DFT results

When SiH<sub>3</sub>/Mo(110) with 2.3 acac nm⁻² preadsorbed (1.75 nm² cell, acac: acetylacetonate) is calculated with optB88-vdW//rev-vdW-DF2 (remark: the same calculation in rev-vdW-DF2 missed its lab check on clean surfaces; the layer has a lower arrangement that the search missed; the clean surface's cell may differ in width), the coverage-induced change in adsorption energy from the clean surface (positive if weaker) is 0.29 eV. We ran r2SCAN+rVV10//rev-vdW-DF2 on (CH3)2NNH2 on Ru(0001) precovered with C5HF6O2 (hfac) at 1.3 per nm² (1.59 nm² cell, hfac: hexafluoroacetylacetonate) (remark: the same calculation in rev-vdW-DF2 missed its lab check on clean surfaces; the clean surface's cell may differ in width) and found that its coverage-induced change in adsorption energy from the clean surface (positive if weaker) is -0.66 eV. We ran RPBE//rev-vdW-DF2 on atomic N adsorbed on Rh(111) precovered with 1.9 (MeCp) per nm² (surface cell area 1.57 nm²) (remark: the same calculation in rev-vdW-DF2 missed its lab check on clean surfaces; the clean surface's cell may differ in width) and found that its coverage-induced change in adsorption energy from the clean surface (positive if weaker) is 0.03 eV. When SiH<sub>2</sub>I<sub>2</sub> adsorbed on Ni-terminated δ-Ni<sub>2</sub>Si(100) (axes b < a < c) precovered with 5.7 I per nm² (surface cell area 1.05 nm²) is calculated with optB88-vdW//rev-vdW-DF2 (remark: the same calculation in rev-vdW-DF2 missed its lab check on clean surfaces; an adsorbed state may be short-lived; an adsorbate has partly split; it may split as it lands), the coverage-induced change in adsorption energy from the clean surface (positive if weaker) is 1.46 eV. We ran RPBE//rev-vdW-DF2 on adsorbed CH<sub>3</sub>CH<sub>2</sub>O on Ir(111) (cyclopentadienyl precoverage 1.9 nm⁻²) (surface cell area 1.61 nm²) (remark: the same calculation in rev-vdW-DF2 missed its lab check on clean surfaces; the layer has a lower arrangement that the search missed; the clean surface's cell may differ in width) and found that its coverage-induced change in adsorption energy from the clean surface (positive if weaker) is 0.14 eV. When atomic H adsorbed on Al/Sc-terminated Al3Sc(111) precovered with 2.5 acac per nm² (2.03 nm² cell, acac: acetylacetonate) is calculated with RPBE//rev-vdW-DF2 (remark: the same calculation in rev-vdW-DF2 missed its lab check on clean surfaces; the clean surface's cell may differ in width), the coverage-induced change in adsorption energy from the clean surface (positive if weaker) is 0.14 eV. We ran optB88-vdW//rev-vdW-DF2 on SiH3SiH2 adsorbed on Si-terminated tetragonal MoSi2(112) precovered with 2.4 (CH3)3CN per nm² (1.65 nm² cell) (remark: the same calculation in rev-vdW-DF2 missed its lab check on clean surfaces; the clean surface's cell may differ in width) and found that its coverage-induced change in adsorption energy from the clean surface (positive if weaker) is 0.45 eV. When SiH<sub>3</sub>SiHSiH<sub>3</sub> on Co/Si-terminated CoSi(100) with 3.2 Me-amd nm⁻² preadsorbed (1.56 nm² cell, Me-amd: N,N'-dimethylacetamidinate) is calculated with RPBE//rev-vdW-DF2 (remark: the same calculation in rev-vdW-DF2 missed its lab check on clean surfaces; the layer has a lower arrangement that the search missed; the clean surface's cell may differ in width), the coverage-induced change in adsorption energy from the clean surface (positive if weaker) is 4.67 eV. When Si<sub>2</sub>H<sub>6</sub> on Cl-precovered (7.2 Cl/nm²) Ru/Si-terminated CsCl-type RuSi(110) (surface cell area 0.97 nm²) is calculated with optB88-vdW//rev-vdW-DF2 (remark: the same calculation in rev-vdW-DF2 missed its lab check on clean surfaces; the surface itself rearranges; the layer rearranges into a higher form than its reference, and a lower one may exist; an adsorbate has partly split; it may split as it lands), the coverage-induced change in adsorption energy from the clean surface (positive if weaker) is 0.85 eV. When adsorbed SiH<sub>3</sub>CH<sub>3</sub> on the Si-terminated (110) surface of Mo<sub>3</sub>Si at a preadsorbed Si coverage of 17.7 atoms nm⁻² (surface cell area 1.35 nm²) is calculated with optB88-vdW//rev-vdW-DF2 (remark: the same calculation in rev-vdW-DF2 missed its lab check on clean surfaces; the search may have missed a lower arrangement of the layer; it binds differently on the clean surface), the coverage-induced change in adsorption energy from the clean surface (positive if weaker) is 0.79 eV.